First-principles data

At the the RPA on formation and cohesion (on r2SCAN's orbitals) level, chalcopyrite BeSiN2 (space group I-42d) shows a formation energy by the RPA of -1.36 eV per atom and a cohesive energy by the RPA of 5.66 eV per atom.
At the the RPA on formation and cohesion (on r2SCAN's orbitals) level, ZnScPS (space group P3m1, #156) shows a formation energy by the RPA of -1.29 eV per atom and a cohesive energy by the RPA of 4.07 eV per atom.
Measurements on BeF2 (phase not stated) find a formation enthalpy of -1027 kJ/mol (298 K) and a cohesive energy of 5.187 eV per atom. According to the RPA on formation and cohesion (on r2SCAN's orbitals), BeF2 (space group I-42d) has a formation energy by the RPA of -3.47 eV per atom and a cohesive energy by the RPA of 5.02 eV per atom.
At the the RPA on formation and cohesion (on r2SCAN's orbitals) level, scandium niobium germanide (Sc3Nb2Ge3) (space group P63/mcm, #193) shows a formation energy by the RPA of -0.77 eV per atom and a cohesive energy by the RPA of 5.44 eV per atom.
According to the RPA on formation and cohesion (on r2SCAN's orbitals), IrIn2 (space group Fm-3m) has a formation energy by the RPA of -0.22 eV per atom and a cohesive energy by the RPA of 4.28 eV per atom.
As measured, Mg2SiO4 (Fd-3m) has a formation enthalpy of -2133.2 kJ/mol (γ (spinel), 298 K, assessed from calorimetry and phase equilibria). According to the RPA on formation and cohesion (on r2SCAN's orbitals), ringwoodite (Mg2SiO4) has a formation energy by the RPA of -3.10 eV per atom and a cohesive energy by the RPA of 5.53 eV per atom.
According to the RPA on formation and cohesion (on r2SCAN's orbitals), LaSr2SbO6 (space group P21/c, #14) has a formation energy by the RPA of -2.85 eV per atom.
At the the RPA on formation and cohesion (on r2SCAN's orbitals) level, nickel hafnium telluride (NiHf2Te2) (space group P-3m1, #164) shows a formation energy by the RPA of -0.44 eV per atom and a cohesive energy by the RPA of 4.71 eV per atom.
At the the RPA on formation and cohesion (on r2SCAN's orbitals) level, Si2B11P (space group Cm, #8) shows a formation energy by the RPA of -0.18 eV per atom and a cohesive energy by the RPA of 5.45 eV per atom.
In experiments on CuCl (F-43m), the formation enthalpy is -137 kJ/mol (298 K) and the cohesive energy is 3.16 eV per atom (heats of formation). According to the RPA on formation and cohesion (on r2SCAN's orbitals), zinc-blende CuCl (space group F-43m) has a formation energy by the RPA of -0.64 eV per atom and a cohesive energy by the RPA of 2.85 eV per atom.
According to the RPA on formation and cohesion (on r2SCAN's orbitals), Mg3SeO6 (space group R-3, #148) has a formation energy by the RPA of -2.20 eV per atom and a cohesive energy by the RPA of 4.32 eV per atom.
According to the RPA on formation and cohesion (on r2SCAN's orbitals), CaIn2 (space group P63/mmc) (remark: from fcc In) has a formation energy by the RPA of -0.44 eV per atom.
According to the RPA on formation and cohesion (on r2SCAN's orbitals), LaYIn4 (space group Imm2) (remark: from fcc In) has a formation energy by the RPA of -0.54 eV per atom.
At the the RPA on formation and cohesion (on r2SCAN's orbitals) level, Sr3SnSe4 (space group Pm-3m) (remark: from white Sn) shows a formation energy by the RPA of -1.88 eV per atom.
According to the RPA on formation and cohesion (on r2SCAN's orbitals), the Co-Al compound CoAl2 (space group Pnma, #62) (remark: from ferromagnetic hcp Co) has a formation energy by the RPA of -0.36 eV per atom.
At the the RPA on formation and cohesion (on r2SCAN's orbitals) level, LiMg2CoFeS5 (space group P1) (remark: from ferromagnetic hcp Co) shows a formation energy by the RPA of -1.09 eV per atom.
At the the RPA on formation and cohesion (on r2SCAN's orbitals) level, tantalum cobalt silicide (Ta6Co6Si) (space group R-3m, #166) (remark: from ferromagnetic hcp Co) shows a formation energy by the RPA of -0.33 eV per atom.
According to the RPA on formation and cohesion (on r2SCAN's orbitals), Sb2B9N9 (space group P321, #150) has a formation energy by the RPA of -1.15 eV per atom and a cohesive energy by the RPA of 6.09 eV per atom.
According to the RPA on formation and cohesion (on r2SCAN's orbitals), the Ca-In-Bi compound Ca2In5Bi (space group Pbam, #55) (remark: from fcc In) has a formation energy by the RPA of -0.34 eV per atom.
At the the RPA on formation and cohesion (on r2SCAN's orbitals) level, ZrPt4Al (space group I4/mmm) (remark: from hcp Zr) shows a formation energy by the RPA of -1.09 eV per atom.
According to the RPA on formation and cohesion (on r2SCAN's orbitals), MgB2C3 (space group C2/c) has a formation energy by the RPA of -0.18 eV per atom and a cohesive energy by the RPA of 5.82 eV per atom.
At the the RPA on formation and cohesion (on r2SCAN's orbitals) level, Hf2Zr2CN3 (space group R-3m) (remark: from hcp Zr) shows a formation energy by the RPA of -1.66 eV per atom.
At the the RPA on formation and cohesion (on r2SCAN's orbitals) level, RhN3O6 (space group R3, #146) shows a formation energy by the RPA of -0.22 eV per atom and a cohesive energy by the RPA of 3.69 eV per atom.
According to the RPA on formation and cohesion (on r2SCAN's orbitals), pilsenite (Bi4Te3) (space group R-3m) has a formation energy by the RPA of -0.17 eV per atom and a cohesive energy by the RPA of 2.56 eV per atom.